Calculations on the N<sub>4</sub>Ti<sub>4</sub>V(001) surface (I4/m) (4.2 Å thick layer) with PBEsol yield a D(E) averaged from about 0.2 eV below to about 0.2 eV above E<sub>F</sub> of 0.661 states/eV per atom.
With PBEsol, we obtain for a (11-20) film of Mg3Pd (about 12 Å thick, with Cd for the outermost Mg) a D(E) averaged from about 0.2 eV below to about 0.2 eV above E<sub>F</sub> of 0.493 states/eV per atom.
With LDA, we obtain for SrGa5 (P6/mmm) a D(E) averaged from about 0.2 eV below to about 0.2 eV above E<sub>F</sub> of 0.435 states/eV per atom.
With r2SCAN, we obtain for the (110) surface of CaMgAuIn (Cmc21) (8.2 Å film) (remark: doubtful) a D(E) averaged from about 0.2 eV below to about 0.2 eV above E<sub>F</sub> of 0.514 states/eV per atom.
With LDA, we obtain for a (001) film of MoSi2 (about 8 Å thick, with Al for the outermost Si) a D(E) averaged from about 0.2 eV below to about 0.2 eV above E<sub>F</sub> of 0.740 states/eV per atom.
With BEEF-vdW, we obtain for the AlGe<sub>2</sub>La(001) surface (Cmcm) (4.7 Å thick layer) (remark: doubtful) a D(E) averaged from about 0.2 eV below to about 0.2 eV above E<sub>F</sub> of 0.431 states/eV per atom.
With HSE12, we obtain for the D03 Ta<sub>3</sub>W(110) surface (Fm-3m) (6.9 Å thick layer) a D(E) averaged from about 0.2 eV below to about 0.2 eV above E<sub>F</sub> of 0.905 states/eV per atom.
With HSE06, we obtain for a thin (100)-oriented layer of AuTaW (roughly 8 Å in thickness, outermost Au sites occupied by Cu) a D(E) averaged from about 0.2 eV below to about 0.2 eV above E<sub>F</sub> of 0.543 states/eV per atom.
With PBEsol, we obtain for the Fe<sub>4</sub>Mn<sub>3</sub>(101) surface (I4/mmm) (8.2 Å thick layer) a D(E) averaged from about 0.2 eV below to about 0.2 eV above E<sub>F</sub> of 1.392 states/eV per atom, a spin polarization near E<sub>F</sub> of 12.12 % and a maximum local spin moment of 3.483 μB.
With PBEsol, we obtain for the orthorhombic PtSi(001) surface (Pnma) (8.9 Å thick layer) a D(E) averaged from about 0.2 eV below to about 0.2 eV above E<sub>F</sub> of 0.387 states/eV per atom.
With HSE06, we obtain for Au<sub>5</sub>Cu (P4/mmm) a D(E) averaged from about 0.2 eV below to about 0.2 eV above E<sub>F</sub> of 0.256 states/eV per atom.
With HISS, we obtain for the In<sub>6</sub>Y(100) surface (P4/nbm) (9.8 Å thick layer) a D(E) averaged from about 0.2 eV below to about 0.2 eV above E<sub>F</sub> of 0.391 states/eV per atom.
Calculations on a thin (001)-oriented layer of In<sub>2</sub>PdSr<sub>2</sub> (ca. 11 Å thick, in the ordered crystal's own setting) with HSE06 yield a D(E) averaged from about 0.2 eV below to about 0.2 eV above E<sub>F</sub> of 0.593 states/eV per atom.
Calculations on the InSn<sub>5</sub>(010) surface (Cmmm) (21.6 Å thick layer) with LDA (remark: doubtful) yield a D(E) averaged from about 0.2 eV below to about 0.2 eV above E<sub>F</sub> of 0.601 states/eV per atom.
Calculations on the AuBa(100) surface (Pnma) (16.5 Å thick layer) with optB88-vdW yield a D(E) averaged from about 0.2 eV below to about 0.2 eV above E<sub>F</sub> of 0.710 states/eV per atom.
Calculations on Hf5MoRu4 (P4/mmm) with BEEF-vdW yield a D(E) averaged from about 0.2 eV below to about 0.2 eV above E<sub>F</sub> of 0.472 states/eV per atom.